Simulation summary

Formula  Case  Method  Remark  Bloch character of the unfolded band at the Fermi energy [%]  Projection of the band onto Cd atoms at the Fermi surface [%]  Projected weight of the undoped band on the atom to be replaced, at the Fermi surface [%]
AlAs (F-43m) with Cd on 3.12% of the Al sites (6.8×10²⁰ cm⁻³)  periodic array of neutral dopants, at the undoped r2SCAN lattice, no spin-orbit coupling  r2SCAN  not checked against measurements  68  6.5  0.5